First-principles data

According to r²SCAN, an In atom (neighbours O at 2.00, 2.01, 2.11, 2.35 and 2.58 Å; nearest metal In at 3.36 Å; 4.61 Å from the defect) at an O vacancy (charge +1; the missing O was bonded to 3 Ga; nearest metals Ga at 1.9 Å, Ga at 1.9 Å, Ga at 2.2 Å, Ga at 2.9 Å and Zn at 3.4 Å) in InGaZnO4 quenched into the amorphous state at 3 K ps⁻¹ (remark: not checked against measurements; a learned potential made the glass; this method's Ga and In couplings were 30 to 70% too small in two measured radicals; the isotropic part lacks core polarization; this form is never the stable one in HSE06) has an isotropic hyperfine constant A_iso of ¹¹⁵In of -20.3 MHz, a principal ¹¹⁵In hyperfine coupling constant of least magnitude of -19.5 MHz, a ¹¹⁵In HFCC (intermediate-magnitude principal component) of -20.5 MHz and a principal value of A(¹¹⁵In) with the largest magnitude of -20.9 MHz.